First-principles data

ωB97M-V//ωB97X-D3(BJ) gives gaseous ZrH(vinyl)3 (name: hydridotrivinylzirconium) a Zr 4d share of the extra electron's orbital in the rearranged anion of 72 %, a C 2p share of the extra electron's orbital in the rearranged anion of 25 % and a root-mean-square radius of the extra electron's orbital in the rearranged anion of 2.1 Å.